Calculated properties

Na2Mn2O5 [P-1] was studied in r2SCAN+U, where its maximum on-site magnetic moment equals 2.64 Bohr magnetons, its magnetic polarization J equals 0.00 T and its magnetic energy difference ΔE = E_other − EFM (lowest-energy other order) equals -5 meV per magnetic atom.

Ca3EuN2H2 [R3m] was studied in DFT (r2SCAN), where its enthalpy of formation equals -0.94 eV atom⁻¹.

CrOBr [Pmmn] was studied in r2SCAN+rVV10, where its crystal density equals 4.73 g/cm³, its decomposition energy (negative if stable) equals 63 meV per atom and its atomization energy per atom equals 4.49 eV atom⁻¹.

LaCrS3 [Pnma] was studied in hybrid DFT (HSE06), where its calculated energy gap equals 1.28 eV.